Compound & Symmetry & Method & Remark & Result & measured \\
\hline
monoclinic MnScTiO$_4$ & C2/c & r2SCAN+U & - & calculated E$_g$ (direct) 1.27 eV & - \\
tetragonal Sr$_3$Ge$_2$O$_7$ & I4/mmm & GGA-PBE & - & calculated E$_g$ (direct) 1.90 eV & - \\
CuAuS & Cmcm & HSE06 & - & calculated E$_g$ (direct) 1.25 eV & - \\
triclinic CSCl$_6$ & P$\bar{1}$ & r2SCAN+D4 & - & calculated E$_g$ (direct) 1.87 eV & - \\
monoclinic CsSbAsF$_7$ & P2$_1$ & HSE06 & - & calculated E$_g$ (direct) 5.93 eV & - \\
monoclinic LiLa$_2$OsO$_6$ & C2/m & HSE06 & - & calculated E$_g$ (direct) 2.60 eV; theoretical density 7.74 g/cm3; ΔE vs. competing phases 14 meV/atom & - \\
Ag3Co2F7 & Cm & r2SCAN+U & - & calculated E$_g$ (direct) 1.72 eV & - \\
trigonal MnSeO$_3$ & P$\bar{3}$1m & r2SCAN+U & - & calculated E$_g$ (direct) 3.30 eV & - \\
tetragonal OsInGa$_2$ & P4$_2$nm & HSE06 & - & calculated E$_g$ (direct) 1.47 eV & - \\
monoclinic LiBe(SO$_4$)F & Cc & HSE06 & - & calculated E$_g$ (direct) 8.45 eV & - \\
triclinic SiC$_2$F$_5$ & P1 & r2SCAN+rVV10 & - & calculated E$_g$ (direct) 0.72 eV & - \\
monoclinic MgMnF$_4$ & P2/c & r2SCAN+U+rVV10 & - & calculated E$_g$ (direct) 4.35 eV & - \\
BiOF & I4/m & HSE06 & - & calculated E$_g$ (direct) 4.74 eV; theoretical density 6.11 g/cm3; ΔE vs. competing phases 44 meV/atom & BiOF (P4/nmm): band gap 3.6 eV (approximate value); BiOF (zavaritskite, P4/nmm): density 9.21 g/cm³ (from X-ray cell) \\
Pb2Mn3Ge2O12 & R-3 & HSE06 & - & calculated E$_g$ (direct) 0.51 eV & - \\
cubic Li$_3$SbSe$_4$ & P$\bar{4}$3m & HSE06 & - & calculated E$_g$ (direct) 1.53 eV; theoretical density 3.77 g/cm3 & - \\
orthorhombic GdTiO$_3$ & - & r²SCAN & - & calculated E$_g$ (direct) 0.19 eV & - \\
Li2CeSe3 & Cmmm & HSE06 & - & calculated E$_g$ (direct) 1.65 eV & - \\
cubic Rb$_2$LiScF$_6$ & Fm$\bar{3}$m & GGA-PBE & - & calculated E$_g$ (direct) 6.79 eV & - \\
monoclinic AgAuP$_3$ & C2/m & r2SCAN+rVV10 & - & calculated E$_g$ (direct) 0.92 eV & - \\
monoclinic SrY$_2$Se$_4$ & P2/m & HSEsol & - & calculated E$_g$ (direct) 1.93 eV; theoretical density 4.69 g/cm3; ΔE vs. competing phases 31 meV/atom & SrY2Se4 (CaFe2O4 type, Pnma): density 5 g/cm³ (X-ray density) \\
CeSnI6 & P-31c & HSE06 & - & calculated E$_g$ (direct) 1.03 eV & - \\
orthorhombic LiSbO$_3$ & Pnna & GGA-PBE & - & calculated E$_g$ (direct) 2.18 eV & - \\
ZrCl2 & Pnma & HSE06 & - & calculated E$_g$ (direct) 1.02 eV & - \\
monoclinic Rb$_3$TbS$_3$ & C2/m & HSE06 & 4f levels left out & calculated E$_g$ (direct) 3.41 eV & - \\
Li2MgF4 & R-3m & r2SCAN+rVV10 & - & calculated E$_g$ (direct) 6.65 eV & - \\
orthorhombic Cs$_2$CaTa$_2$O$_7$ & Fmm2 & HSE06 & - & calculated E$_g$ (direct) 4.57 eV & - \\
tetragonal Cs$_2$NaLaP$_2$ & P$\bar{4}$m2 & HSE06 & - & calculated E$_g$ (direct) 2.18 eV & - \\
tetragonal SrBe$_2$F$_6$ & I4/mcm & HSE06 & - & calculated E$_g$ (direct) 9.78 eV; theoretical density 3.26 g/cm3; ΔE vs. competing phases 67 meV/atom & - \\
monoclinic CaMnF$_5$ & C2/c & r2SCAN+U+rVV10 & - & calculated E$_g$ (direct) 2.18 eV & - \\
NaCd2InS4 & R-3m & r2SCAN+rVV10 & - & calculated E$_g$ (direct) 1.69 eV & - \\
cubic TlTaF$_6$ & Fm$\bar{3}$m & HSE06 & - & calculated E$_g$ (direct) 6.34 eV & - \\
Na3O(CN) & R3m & HSE06 & - & calculated E$_g$ (direct) 4.48 eV & - \\